Computed values

Calculations on the band of the symmetric Ga-O stretch of OH bonded to Ga (mixed with the Ga-O stretch of O bonded to Ga and Si; one mode per cell) at the reacting site before the step Ga-O-H* + HfCl4 → Ga-O-HfCl3* + HCl (earlier: GaMe3 binds at O-H and loses Me as CH4, then H2O replaces the grafted group's Me with OH, releasing CH4 (twice)) on hydroxylated α-cristobalite SiO₂(101) (single silanols, 4.9 OH/nm²) (in-plane cell area of 1.6 nm²) with PBEsol (remark: not checked against measurements; another conformer than in r2SCAN+rVV10; less sure, as it couples to atoms that were held; rough, from few k-points) yield a per-cell infrared absorption intensity summed over x and y in the surface plane of 78 km/mol. Calculations on the band of the C-O stretch of O bonded to C and Ir (mixed with the C-C stretch of CH bonded to two C; the higher in wavenumber of 2 such; 2 modes per cell) at the reacting site after the step Si-H* + Ir(acac)3 → Si-Ir(acac)2* + Hacac on H-passivated Si(100)-2×1 surface made up of H–Si–Si–H dimers (in-plane cell area of 1.2 nm²) with rev-vdW-DF2 (remark: not checked against measurements; the product may have lower forms) yield an out-of-plane IR intensity per cell of 22 km/mol. With PBEsol, we obtain for the band of the Hf-F stretch of F bonded to Hf and W (mixed with the symmetric Hf-O stretch of OH bonded to two Hf; the higher in wavenumber of 2 such; 2 modes per cell) at the reacting site after the step O-H* + WF6 → O-WF5* + HF on hydroxylated m-HfO₂(-111) (2.3 terminal OH and 2.3 μ-OH per nm²) (in-plane cell area of 1.3 nm²) (remark: not checked against measurements; other bonds also changed, which the equation doesn't show; the product may have lower forms; less sure, as it couples to atoms that were held) an out-of-plane IR intensity per cell of 46 km/mol. Calculations on the band of the bend of CH bonded to two C and Ru (the 6th highest in wavenumber of 7 such; 2 modes per cell) at the reacting site after the step aniline → NHPh* + H* (aniline dissociates at a bond to H) on Ru(0001) (clean) (in-plane cell area of 1.0 nm²) with rev-vdW-DF2 (remark: not checked against measurements; the product may have lower forms) yield an out-of-plane IR intensity per cell of 0.0 km/mol. With r2SCAN+rVV10, we obtain for the band of the umbrella of CH3 bonded to two Si (mixed with the rock of CH3 bonded to two Si; one mode per cell) at the reacting site after the step SiMe3(NMe2) → SiMe3* + NMe2* on bare (0001)-oriented β-Si₃N₄ surface (in-plane cell area of 1.5 nm²) (remark: not checked against measurements; the product may have lower forms) an out-of-plane IR intensity per cell of 21 km/mol. With r2SCAN+rVV10, we obtain for the band of the Hf-Cl stretch of Cl bonded to Hf (the lower in wavenumber of 2 such; one mode per cell) at the reacting site before the step O-H* + O-HfCl3* → (O)2HfCl2* + HCl (earlier: HfCl4 binds at O-H and loses Cl as HCl) on a-InGaZnO₄ surface at a coverage of 6.9 OH/nm² (in-plane cell area of 1.2 nm²) (remark: not checked against measurements; one small patch, and a learned potential made the glass; less sure, as it couples to atoms that were held) an out-of-plane IR intensity per cell of 3.7 km/mol. Calculations on the band of the antisymmetric W-C stretch of C bonded to O and W (one mode per cell) at the reacting site after the step W(CO)6 → W(CO)5* + CO* on Mo(110) (clean) (in-plane cell area of 1.1 nm²) with rev-vdW-DF2 (remark: not checked against measurements; the product may have lower forms) yield an out-of-plane IR intensity per cell of 0.3 km/mol. Calculations on the band of the bend of IrH bonded to 9 Ir (2 modes per cell) at the reacting site before the step Cl* + H* → HCl (earlier: HCl dissociates at a bond to H) on Ir(111) (clean) (in-plane cell area of 1.0 nm²) with rev-vdW-DF2 (remark: not checked against measurements) yield an out-of-plane IR intensity per cell of 0.1 km/mol.